Simulation summary

Within r²SCAN+rVV10, CdZn2O3 in Imm2 (gap: HSE06, wavelength: 589, thickness: 500) is found to have a calculated Kane energy at the minimum direct band gap of 4.20 eV.
Within r²SCAN+U, Ca2VO3 in P-3m1 (gap: HSE06, wavelength: 589, thickness: 500) is found to have a calculated Kane energy at the minimum direct band gap of 0.03 eV.
Within DFT-r2SCAN, Al10MgO16 in #160 (gap: HSE06, wavelength: 193, thickness: 500) is found to have a calculated Kane energy at the minimum direct band gap of 0.12 eV.
breyite (calcium metasilicate) (gap: HSE06, wavelength: 589, thickness: 500) was studied in DFT-r2SCAN, where its calculated Kane energy at the minimum direct band gap equals 0.08 eV.